DFT results

With SevenNet-l3i5+D3(BJ) (machine-learned potential), we obtain for ordered K0.25Na0.75Ta0.5Nb0.5O3 (space group #115) (remark: doubtful: the cell and its end members may not have kept one structure) a mixing energy relative to K2TaNbO6 and Na2TaNbO6 in the Fm-3m structure of 0.198 meV per atom.

With GGA-PBE, we obtain for a neutral Y monovacancy in InYN2 (space group #166) (cell size N_atoms = 28) a total magnetization of the cell of 3 μB and a maximum atom-resolved spin moment of 0.286 μB.